{"compound": "LiBeZrAu", "space_group": "#216", "method": "HSE06 hybrid DFT", "computed lowest direct band-gap energy E_dir [eV]": 1.318}
{"compound": "CsRb3Pb4I12", "space_group": "Pm", "method": "r2SCAN meta-GGA", "G_VRH [GPa]": 6.18, "VRH Young's modulus [GPa]": 16.05, "frequency of the highest optical mode at Γ in the computed cell [1/cm]": 117.9, "mixing enthalpy with respect to Pnma CsPbI3 and Pnma RbPbI3 [meV/atom]": -0.137, "Poisson's ratio (Voigt–Reuss–Hill average)": 0.297, "longitudinal wave velocity of the polycrystalline aggregate [km/s]": 2.057}
{"compound": "Al3TaO7", "space_group": "#20", "method": "MACE-MPA-0 (machine-learned potential)", "average volume per atom [Å³/atom]": 10.4}
{"compound": "Nb3Co2In3", "space_group": "P-62m", "method": "PET-OMat-S (machine-learned potential)", "remark": "without LO-TO splitting", "highest phonon wavenumber at q = 0 (without LO–TO splitting) [1/cm]": 206}